First-principles data

| compound | system | theory | remark | result |
|---|---|---|---|---|
| (001)-oriented silicon strained −1.5% in plane, with its 2×1 surface capped by hydrogen | neutral In atom on Si's site, simulation box cross-sectional area: 2.29 nm2 | HSE06-D3(BJ)//r²SCAN+rVV10 | r2SCAN+rVV10 missed its lab check; its electronic state is in doubt | E_seg(9→6), negative if favourable -0.05 eV; segregation energy from the ninth atomic layer to the top atomic layer, with that site's H gone to the gas as ½ H2 (negative if favourable) -0.80 eV |
| clean Si(001)-2×1, strained by −1.5% in its plane | neutral As atom on Si's site, 2.29 nm² cell | rev-vdW-DF2//r²SCAN+rVV10 | r2SCAN+rVV10 missed its lab check; a carrier lies partly on the slab's underside; may include the trapping of the dopant's carrier | E_seg(9→6), negative if favourable -0.1 eV |